Compound & System & Functional & Remark & Change in standard Gibbs free energy at 25 °C [kJ/mol] \\
\hline
aqueous conversion of [Au(C2H3N3)(OH)] (linear, singlet, ligand bound by 1 ring N, protonated at ring N) to [Au(C2H2N3)(H2O)] (linear, singlet, ligand bound by 1 ring N) & balanced by liquid water; ligand, in any protonation state: 1,2,4-triazole & LC-ωPBE-D3(BJ)/SMD//B3LYP-D4 with no outer waters & not checked against measurements & 10.7 \\
the aqueous conversion of [In(SO4)(OH)(H2O)4] (octahedral, singlet, ligand bound by 1 sulfuryl O) to [In(SO4)(OH)(H2O)5] (pentagonal bipyramidal, singlet, ligand bound by 1 sulfuryl O) & balanced by liquid water; ligand, in any protonation state: sulfate & PBE0-D3(BJ)/SMD//B3LYP-D4 with no outer waters & not checked against measurements & 31.4 \\
aqueous conversion of [Au(C6H4N3)(H2O)] (linear, singlet, ligand bound by 1 ring N) to [Au(C6H5N3)(OH)] (linear, singlet, ligand bound by 1 ring N, protonated at ring N) & balanced by liquid water; ligand, in any protonation state: benzotriazole & ωB97M-V/SMD//B3LYP-D4 with no outer waters & not checked against measurements & 3.2 \\
aqueous conversion of [Hf(C2O4)(OH)2(H2O)3] (pentagonal bipyramidal, singlet, ligand bound by 2 carboxyl O) to [Hf(C2O4)(OH)2(H2O)4] (dodecahedral, singlet, ligand bound by 2 carboxyl O) & balanced by liquid water; ligand, in any protonation state: oxalate & LC-ωPBE-D3(BJ)/SMD//B3LYP-D4 with no outer waters & not checked against measurements & 35.6 \\
aqueous conversion of [VO2(C6H5O2)(OH)]⁻ (tetrahedral, singlet, ligand bound by 1 phenolic O, protonated at phenolic O) to [VO(C6H4O2)(OH)2]⁻ (square pyramidal, singlet, ligand bound by 2 phenolic O) & balanced by liquid water; ligand, in any protonation state: catecholate & ωB97M-V/SMD//B3LYP-D4 with 12 explicit outer waters and a learned potential's vibrations & not checked against measurements; unsure by about 10 kJ/mol & 17.0 \\
aqueous conversion of [Ga(C4H5NO2)(OH)(H2O)4]²⁺ (octahedral, singlet, ligand bound by 1 carbonyl O, protonated at amide N) to [Ga(C4H4NO2)(H2O)5]²⁺ (octahedral, singlet, ligand bound by 1 amide N) & balanced by liquid water; ligand, in any protonation state: succinimidate & LC-ωPBE-D3(BJ)/SMD//B3LYP-D4 with no outer waters & not checked against measurements & -10.4 \\
aqueous conversion of [Bi(C2H3N3)(H2O)7]³⁺ (dodecahedral, singlet, ligand bound by 1 ring N, protonated at ring N) to [Bi(C2H3N3)(H2O)8]³⁺ (capped square antiprismatic, singlet, ligand bound by 1 ring N, protonated at ring N) & balanced by liquid water; ligand, in any protonation state: 1,2,4-triazole & ωB97M-V/SMD//B3LYP-D4 with 12 explicit outer waters and a learned potential's vibrations & not checked against measurements; unsure by about 10 kJ/mol & 11.0 \\
aqueous conversion of [RuO3(OH)2]²⁻ (trigonal bipyramidal, triplet) to [RuO4]²⁻ (tetrahedral, triplet) & any H2O consumed or released counted as liquid water & ωB97M-V/SMD//B3LYP-D4 with no outer waters & not checked against measurements & 16.9 \\